{"compound": "HfTiTe6", "space_group": "No. 6", "method": "vdW-DF3-opt1", "formation enthalpy [eV atom⁻¹]": -0.57}
{"compound": "TiZr4", "space_group": "No. 87", "method": "HSE06", "formation enthalpy [eV atom⁻¹]": 0.12}
{"compound": "Au2HPS4", "space_group": "No. 1", "method": "r²SCAN", "formation enthalpy [eV atom⁻¹]": -0.17}
{"compound": "CaFeO4", "space_group": "No. 88", "method": "HSE06", "remark": "doubtful: two programs disagree under PBEsol", "formation enthalpy [eV atom⁻¹]": -1.44}
{"compound": "BaMgCu2", "space_group": "R-3m", "method": "LDA", "formation enthalpy [eV atom⁻¹]": -0.03}
{"compound": "TlNbO3", "space_group": "No. 160", "method": "PBEsol", "formation enthalpy [eV atom⁻¹]": -2.10}
{"compound": "W3Si4", "space_group": "No. 139", "method": "SevenNet-0 (machine-learned potential)", "formation enthalpy [eV atom⁻¹]": -0.36}
{"compound": "Mg5GaSn", "space_group": "No. 123", "method": "r2SCAN+SOC", "formation enthalpy [eV atom⁻¹]": -0.14}